Calculated properties

* alpha-Al<sub>2</sub>O<sub>3</sub> [R-3c], Ag-for-Al substitution (Ag<sub>Al</sub>), charge -1, spin 1/2, about C1 symmetry, nucleus: Al with 6 O at 1.82 to 2.01 Å, 2.83 Å from the atom with the most spin: PBEsol on HSE06 geometries ²⁷Al nuclear quadrupole coupling constant (NQCC) 1.87 MHz, spin density integrated over the atom's Voronoi cell -0.002 electrons
* w-AlN, Ca-for-Al substitution (Ca<sub>Al</sub>), charge +1, spin 1, about Cs symmetry, nucleus: Al with 4 N at 1.86 to 1.91 Å, 1.91 Å from the atom with the most spin, mean of 2 alike: PBEsol on HSE06 geometries ²⁷Al nuclear quadrupole coupling constant (NQCC) 4.96 MHz, spin density integrated over the atom's Voronoi cell -0.001 electrons